First-principles data

* h-BN, C$_\text{N}$-C$_\text{N}$ pair, at the measured lattice, charge -1, spin 1/2, about C2v symmetry, nucleus: N with 3 B at 1.43 to 1.46 Å, 2.53 Å from the atom with the most spin, mean of 2 alike: r²SCAN on HSE06 geometries quadrupole coupling eQVzz/h of ¹⁴N -0.47 MHz, net spin on the atom (in its Voronoi cell) 0.022 electrons
* hydroxylated α-Al2O3(0001), with 15.3 bridging OH per nm², gain peak (mostly the O-H stretch of weakly hydrogen-bonded OH bonded to two Al; the lower in wavenumber of 2 such) in the infrared difference spectrum (after less before, reacting groups only, field normal to the surface, 20 cm-1 line width) of the step O-H* + HfBr4 → O-HfBr3* + HBr, 1.4 nm² cell: r²SCAN+rVV10 (remark: not checked against measurements; the product may have lower forms) infrared intensity gained (per cell, as that of one line of the same height) 130 km/mol
* unpassivated tetragonal W$_{2}$N(001) slab with the β-Mo$_{2}$N structure, ordered monolayer of the carboxylic acid C19H38O2 (R-COOH → RCOO* + ½ H2, R = octadecyl): optB88-vdW on rev-vdW-DF2 geometries (remark: this kind of calculation missed its lab check) packing density with the lowest energy per molecule (out of 3.64 and 5.46) 5.46 molecules/nm²
* Al$_{3}$Ni$_{2}$ (#164), Cd diffusion by exchange with a vacancy, on Al's site, paired with a vacancy of Al, rich limits set by the pure elements or spontaneous vacancies, ignoring other compounds: optB86b-vdW on r²SCAN geometries (remark: the same calculation in r2SCAN missed its lab check; an upper bound; diffusion in real samples may be far faster) activation energy of diffusion with equilibrium vacancies (Ni-rich) 2.52 eV, activation energy of diffusion with equilibrium vacancies (Al-rich) 3.55 eV
* antiferrodistortive TiSrO$_{3}$, Mo$_\text{Ti}$, net spin 1 μB at charge +1 and 2 μB at charge 0: HSE06 hybrid DFT (remark: the carrier changes its orbital on the way; depends on the cell's size; may include a distortion of the host itself; such barriers missed their lab check, and real ones can be far lower) classical capture barrier from the configuration-coordinate curves (electron capture at charge +1) 0.03 eV, Marcus capture barrier (electron capture at charge +1) 0.03 eV, Marcus capture barrier (hole capture at charge 0) 1.01 eV
* bare Ge(100) slab with p(2×2) dimer buckling, Zr atom (in C9H17N2Zr; bonded to 2 N and 5 C, and to Ge of the surface) of the adsorbed product of the step ZrCp(NMe2)3 → Zr(C5H5)(NMe2)2* + NMe2*, coverage 0.78 per nm²: PBEsol ΔSCF on r²SCAN+rVV10 geometries (remark: its lab check passed, but had no case like this; its calibration, in a metal, may not carry over; the product may have lower forms; less sure, as electrons probably drifted into a level that the hole pulls down; less sure for a transition metal in a compound) core-level Zr 3d5/2 binding energy (from the vacuum level of the adsorbate-free surface, calibrated to one measured line) 185.22 eV
* GaN, Cd$_\text{Ga}$-Mn$_\text{Ga}$ pair, charge -1, spin 2, about Cs symmetry, nucleus: Ga with 4 N at 1.95 Å, 3.18 Å from the atom with the most spin, mean of 2 alike: HSE06 hybrid DFT (remark: the isotropic part lacks core polarization) isotropic ⁶⁹Ga hyperfine coupling a 9.91 MHz, axial ⁶⁹Ga hyperfine coupling b (A∥ = a + 2b) 0.69 MHz
* AlN(10$\bar{1}$0) with 1 ML of OH on Al and 1 ML of H on N (1 ML = one per top-layer atom of that element), C atom (in C2H6In; bonded to 3 H and In; one of 2 alike) of the adsorbed product of the step O-H* + InMe3 → O-InMe2* + CH4, coverage 1.08 per nm²: r²SCAN on r²SCAN+rVV10 geometries (remark: the surface is metastable, as it has a lower form; the product may have lower forms) Bader charge of C (ground state) -0.35 e, Bader charge of C (with the core hole, counting its charge) -1.20 e, adsorbate's gain of Bader electrons with the core hole (which overstates the charge transfer) 0.13
* bare Ru(0001), ordered monolayer of the alkyne C12H5F17 (R-C≡CH → RCC* + ½ H2, R = 1H,1H,2H,2H-perfluorodecyl), 3.17 molecules per nm², 2 per cell: rev-vdW-DF2 (remark: this kind of calculation missed its lab check; such changes were mostly too negative) change in work function on coating 0.32 eV
* reaction Al(dmap)I* → Al(dmap)* + I* on Al/Cu-terminated θ-CuAl2(101), dmap: 1-dimethylamino-2-propoxide: harmonic transition-state theory on rev-vdW-DF2 (remark: this method missed its lab check on barriers) log10 of the forward rate constant in s⁻¹ (200 °C) 9.9, log10 of the forward rate constant in s⁻¹ (300 °C) 10.4, log10 of the forward rate constant in s⁻¹ (400 °C) 10.7, log10 of the backward rate constant in s⁻¹ (300 °C, per site at unit coverages) 9.9
* Si0.5Ge0.5(100), with OH on each dimer's Si and H on its Ge, on alternate sides of the row, surface Si atom (bonded to O and 2 Ge, and to F of the adsorbate; 0.7 Å below the adsorbate-free surface's top heavy atom) beside reacted SF6 (split into F4S (with no bond to the surface) and 2 × F (on Si)), coverage 0.82 per nm²: r²SCAN ΔSCF on r²SCAN+rVV10 geometries (remark: its lab check passed, but had no case like this; one random arrangement of the alloy; other products may be lower) core-level Si 2p3/2 binding energy (from the vacuum level of the adsorbate-free surface, calibrated to one measured line) 105.72 eV, core-level Si 2p3/2 binding-energy shift (relative to the substrate's own line) 2.08 eV, initial-state part of the Si 2p3/2 shift (relative to the substrate's own line) 1.34 eV, final-state (screening) part of the Si 2p3/2 shift (relative to the substrate's own line) 0.74 eV
* F dopant at the O site of amorphous In-Zn-O with cation ratio In:Zn = 1:3: HSE06 hybrid DFT (remark: a learned potential made the glass; not checked against measurements; the sites that gave a value needn't be typical; some of the neutral vacancies are shallow in r2SCAN, and may ionise in a larger cell) standard deviation over sites of the Fermi level, counted upwards from the conduction band minimum, at which the ion takes two electrons and parts into a neutral O vacancy and a distant ion (charge +1) 0.17 eV
* gaseous MnCp(CO)(PH3), name: carbonyl(cyclopentadienyl)(phosphine)manganese: B2GP-PLYP-D3(BJ)//ωB97X-D3(BJ) (remark: a ground state's spin is unsure; spin-contaminated) electronic energy of the quintet relative to the triplet 0.56 eV
* gas-phase TS for protolytic formation of AlH(CH$_{3}$)(OOH) from AlH(CH$_{3}$)$_{2}$ and H$_{2}$O$_{2}$ with release of CH$_{4}$, singlet path: ωB97X-D3(BJ) H-C distance (forming bond) 1.50 Å, H-C Mayer bond order (forming bond) 0.36
* a regular Si atom (as a self-trapping site) near the interface of amorphous SiO2 on amorphous InGaZnO4 (model 2), 6.1 Å into the amorphous SiO2 from interface 2, at a site bonded to 4 O, Fermi level at the VBM of amorphous InGaZnO4: HSE06 hybrid DFT (remark: one site in one model; not checked against measurements) formation energy from the neutral site as built (charge 0) 0.00 eV
* Nb substituted for a single top-layer atom at the (111) face of ferromagnetic Ni: rev-vdW-DF2 (remark: this method missed its lab check on pure metals) substitution energy (Nb taken from solid Nb, Ni returned to ferromagnetic solid Ni) -0.66 eV, segregation energy (from the like site 4.0 Å deep, negative if this site is favored) 0.08 eV